{"compound": "a single Ru adatom on Mo(110) under 1.5% of biaxial tension", "method": "r²SCAN+rVV10", "distance to the closest Mo atom at the transition state for the easiest surface hop [Å]": 2.32, "transition-state height above the clean surface's topmost atom, for the lowest-barrier hop [Å]": 1.78, "QTAIM (Bader) charge at the saddle point of the lowest-barrier hop [e]": -0.57, "abs(ms) of the adatom from Hirshfeld partitioning, saddle point of the lowest-barrier hop [μ_B]": 0.36}